DFT results

With r2SCAN with spin–orbit coupling, we obtain for positive charge carriers (holes) in monoclinic AgF₄Sc (space group #14) a Seebeck coefficient S at T = 300 K and doping concentration 1e+18 cm⁻³ of 663 μV K⁻¹, a Seebeck coefficient S at T = 300 K and doping concentration 1e+19 cm⁻³ of 465 μV K⁻¹, a Seebeck coefficient S at T = 300 K and doping concentration 1e+20 cm⁻³ of 272 μV K⁻¹ and a Seebeck coefficient S at T = 300 K and doping concentration 1e+21 cm⁻³ of 112 μV K⁻¹.